First-principles data

With r2SCAN meta-GGA, we obtain for Ir substituting for Rh (next to 12 Rh) in TaRh7 (space group Fm-3m) (1 in 28) a ΔE$_{sub}$ of -0.14 eV.
With r2SCAN meta-GGA, we obtain for a $\mathrm{Ti_{Sc}}$ center (next to 1 Co, 4 Rh, 6 Sc and 3 Zn) in Sc-Rh-Co-Zn compound Sc$_{4}$Rh$_{2}$CoZn (space group R-3m) (1 out of 16) a ΔE$_{sub}$ of 0.36 eV.